Calculated properties

At the optB88-vdW//rev-vdW-DF2 level, SiH2Cl on the Si-terminated CoSi2(111) surface bearing 1.3 N,N′-diisopropylacetamidinate ligands per nm² (1.49 nm² cell, iPr-amd: N,N'-diisopropylacetamidinate) (remark: the same calculation in rev-vdW-DF2 missed its lab check on clean surfaces) shows an energy of formation from SiH4(g), HCl(g) and H2(g) of -1.71 eV. According to HSE06//r2SCAN+rVV10, the removal of one surface atom as GaF(g) on GaAs(110) surface carrying 3.0 adsorbed fluorine atoms per nm², with no adsorbates beforehand (1.35 nm^2 surface supercell) (remark: not checked against measurements; a rebuilt layer, which a real surface needn't reach; an upper bound) has a ΔE_removal at the most favorable site found, with any ligands drawn from the surface of 2.27 eV.